Task: estimate the r²SCAN result for a neutral Ti vacancy in Ti9N7 (C2/m).
Answer: neutral vacancy formation energy E$_{f}$ for the lowest-electronegativity element 2.83 eV and total magnetic moment difference (cell with one vacancy minus perfect cell) 0.00 μ_B

Q: What does r²SCAN give for Zr10ON10 (P1)?
A: The calculated density is 6.83 g/cm³, the energy relative to competing phases is 38 meV atom⁻¹, the crystal binding energy relative to isolated atoms is 7.15 eV per atom and the density of states at the Fermi level is 0.13 per eV per atom.

Task: estimate the r²SCAN result for the calcium nickel oxide Ca$_{4}$Ni$_{3}$O$_{10}$ (No. 14).
Answer: G-modulus 58 GPa and modulus of elasticity in tension 151 GPa

Q: What does r2SCAN+rVV10 give for the magnesium antimonide Mg$_{20}$Sb$_{13}$ (No. 147)?
A: The E$_{f}$ is -0.5 eV per atom.

Task: estimate the r²SCAN result for ReZn$_{5}$Al intermetallic (No. 71).
Answer: calculated density 8.41 g/cm³, energy relative to competing phases 44 meV atom⁻¹, crystal binding energy relative to isolated atoms 2.73 eV per atom and density of states at the Fermi level 0.27 per eV per atom

Task: estimate the r2SCAN with independent particles and r2SCANh's gap, where absorption reaches 1 per μm result for Zn16ReP7N24 (Pm) (gap: own, wavelength: 589, thickness: 500) (remark: by direct transitions alone, 1.34 eV above the indirect gap).
Answer: absorption onset (α = 1 μm⁻¹) 2.91 eV

Task: estimate the r²SCAN result for the strontium bismuth indium oxide Sr$_{2}$BiInO$_{6}$ (No. 14).
Answer: calculated density 6.95 g/cm³, energy relative to competing phases -27 meV atom⁻¹ and crystal binding energy relative to isolated atoms 4.69 eV per atom

Q: What does r²SCAN give for the (101) facet of sulfuric anhydride (No. 19)?
A: The E$_{vac}$ − E$_{VBM}$ is 9.8 eV.

Q: What does HSE give for the indium gallium oxide InGaO$_{3}$ (No. 62)?
A: The smallest HSE06 direct gap between the first and second conduction bands near the band edge (up to 5 eV) is 1.69 eV.

Q: What does HSEsol give for Cd$_{8}$Zn$_{23}$InNTe$_{31}$ (No. 1)?
A: The E$_{f}$ is -0.5 eV per atom.

Task: estimate the r²SCAN result for the (112) facet of TiBe$_{8}$Ge$_{7}$P$_{16}$ (No. 81).
Answer: surface formation energy 1.1 J/m^2

Q: What does r2SCAN+rVV10 give for the lithium thallium iodide LiTlI$_{4}$ (No. 82)?
A: The calculated density is 4.99 g/cm³, the energy relative to competing phases is 49 meV atom⁻¹ and the crystal binding energy relative to isolated atoms is 2.29 eV per atom.

Q: What does r²SCAN give for TaOsIr$_{2}$ intermetallic (No. 123)?
A: The volume per atom is 15 A^3/atom.

Q: What does HSE06 with spin-orbit coupling give for the rubidium thallium tin oxide RbTlSn$_{2}$O$_{3}$ (No. 198)?
A: The calculated energy gap is 2.0 eV.

Q: What does r²SCAN give for the scandium zinc nitride Sc$_{3}$ZnN (No. 221)?
A: The E$_{f}$ is -1.1 eV per atom.

Task: estimate the r2SCAN+rVV10 result for the cerium ruthenium telluride Ce$_{6}$RuTe$_{2}$ (No. 189).
Answer: E$_{f}$ -0.8 eV per atom

Task: estimate the r²SCAN result for the (101) surface of YInS3 (Pnma).
Answer: surface formation energy 0.6 J/m^2

Q: What does r²SCAN give for B3 strontium monotelluride?
A: The volume per atom is 52 A^3/atom.

Task: estimate the r2SCAN+U result for Ni7CrNb16O48 (C2).
Answer: incompressibility 161 GPa

Task: estimate the an estimate of Ce³⁺'s light (r2SCAN+U ΔSCF and a learned potential's force constants, scaled to measurement) result for the yttrium beryllium aluminum oxide Y$_{2}$BeAl$_{2}$O$_{7}$ (No. 113).
Answer: estimated E$_{em}$ (Ce³⁺, 5d→4f) 2.82 eV

Task: estimate the r²SCAN result for Mg$_{2}$GaPN$_{4}$ (No. 31).
Answer: incompressibility 171 GPa

Task: estimate the r²SCAN result for the rhodium iridium selenide Rh$_{5}$IrSe$_{8}$ (No. 10).
Answer: volume per atom 19 A^3/atom

Q: What does r²SCAN give for Ti$_{2}$B$_{2}$O$_{7}$ (No. 15)?
A: The calculated density is 3.95 g/cm³, the energy relative to competing phases is 83 meV atom⁻¹ and the crystal binding energy relative to isolated atoms is 6.67 eV per atom.

Task: estimate the learned potential, on a structure that it relaxed and DFT didn't result for the (10-12) surface of Mn3Co2As5 (P63/mmc) (slab: large).
Answer: H adsorption energy from a machine-learned potential (geometry optimized with that potential, not DFT) -0.15 eV, S adsorption energy from a machine-learned potential (geometry optimized with that potential, not DFT) -0.49 eV and adsorption energy of H relative to that of S from a machine-learned potential, on a structure relaxed with that potential rather than DFT 0.34 eV

Task: estimate the r²SCAN result for HfTiCN (No. 129).
Answer: calculated density 9.46 g/cm³, energy relative to competing phases 97 meV atom⁻¹, crystal binding energy relative to isolated atoms 7.31 eV per atom and density of states at the Fermi level 0.27 per eV per atom

Q: What does r²SCAN give for ordered Mg$_{0.9375}$Zn$_{0.0625}$S (No. 229)?
A: The CB to CB+1 separation ΔE at the CBM k-point is 0.83 eV, the minimum VB1–VB2 splitting over states near the VBM is 0.00 eV, the minimum eigenvalue of the hole effective-mass tensor is 1.01 m₀, the hole effective mass in the heaviest direction is 1.01 m₀, the depth of the highest opposite-spin valence state below the valence band maximum is 0.00 eV and the energy separation to the next band at the valence band maximum is 0.00 eV.

Task: estimate the r²SCAN result for Mo$_{2}$Pd intermetallic (No. 139) (ISPIN = 1).
Answer: E$_{f}$ 0.1 eV per atom

Q: What does r²SCAN give for B2 ZrOs?
A: The net magnetization is 0.0 μB per atom.

Task: estimate the r²SCAN result for Ti$_{47}$VGe$_{47}$B (No. 6).
Answer: calculated energy gap 0.0 eV

Task: estimate the the study of adsorption in HSE06 (starting from r2SCAN's structures) result for the (001) surface of Hf3NbSi6As2 (P-1).
Answer: adsorption energy E$_{ads}$ of H at the HSE06 level -0.09 eV, ΔE$_{ads}$(OH) at the HSE06 level 0.57 eV and HSE06-calculated ΔE_H* − ΔE_OH* -0.66 eV

Q: What does r²SCAN give for interstitial C in Zr6Pd16Si7 (Fm-3m)?
A: The E$_{bind}$ (single C interstitial) is -1.72 eV, the relaxation volume of one C interstitial is 7.4 Å³ and the change in total magnetic moment of the cell on adding one C atom is 0.00 μ_B.

Q: What does r²SCAN give for Sr3ZrSi2O9 (P-3m1)?
A: The calculated density is 5.53 g/cm³, the energy relative to competing phases is 159 meV atom⁻¹ and the crystal binding energy relative to isolated atoms is 6.29 eV per atom.